- MnHC<sub>2</sub>O<sub>3</sub> (P2<sub>1</sub>/c, #14): r²SCAN incompressibility 52 GPa